Simulation summary

Q: What does LDA give for a neutral Te antisite on the Cd site (TeCd) (site 1 of 4) in Cd6SSe2Te3 (Pmm2, no. 25) (supercell size: 24 atoms, reference: pure elements) (remark: doubtful: it includes the strain energy of another functional's geometry)?
A: The E_form is 2.15 eV.

Task: estimate the PBEsol result for La substituting for Eu (LaEu) in EuCsF3 (Pm-3m, no. 221) (1 out of 8) (remark: doubtful).
Answer: near-Fermi-level density of states (DOS, window half-width ≈ 0.4 eV) 1.412 states/eV per atom and spin polarisation near the Fermi level 86.19 %

Q: What does SG4 give for a (010)-oriented surface of ordered Sc0.5Ga0.5N (Cm, no. 8) (film thickness 6.7 Å)?
A: The electron affinity χ is 2.33 eV.

Q: What does optB88-vdW give for a two-dimensional structure of Sn2Se3 (P-3m1, no. 164) (2-layer slab)?
A: The computed band gap is 0.00 eV.